Computed values

manganese tungsten oxide (MnWO4) (P2/c) was studied in vdW-DF-cx, where its isotropic modulus of rigidity equals 59.4 GPa, its orientation-averaged Young's modulus equals 155 GPa, its polycrystalline Poisson's ratio ν equals 0.305, its elastic stiffness coefficient c11 equals 188 GPa, its elastic stiffness coefficient c12 equals 88.4 GPa and its elastic stiffness coefficient c13 equals 102 GPa.